{"formula": "Ag3NiSb3S8", "sg": "R-3m", "xc": "r²SCAN", "N(E_F) including spin-orbit coupling [per eV per atom]": 0.25}
{"formula": "HfZr6In5", "sg": "P2/m", "xc": "r²SCAN", "elastic tensor component C46 [GPa]": 24.6}
{"formula": "MgFeV(P2O7)2", "sg": "P1", "xc": "HSE", "theoretical minimum direct band gap [eV]": 3.00}
{"formula": "TaMnCoGa", "sg": "F-43m", "xc": "r²SCAN", "minimum Mn–Ga interatomic distance [Å]": 2.55, "minimum Ta–Co interatomic distance [Å]": 2.55}